DFT results

r2SCAN+rVV10 with HSE06 band edges gives P42/nmc HfO2(001) on P42/mnm SnO2(100) an E_v(HfO₂) - E_v(SnO₂) of -0.191 eV and an E_c(HfO₂) - E_c(SnO₂) of 3.26 eV.